Pt(100) with a trigonal La2O3(0001) overlayer; r2SCAN+rVV10 (remark: this method missed its lab check); optical dielectric constant of the film along the surface normal 4.42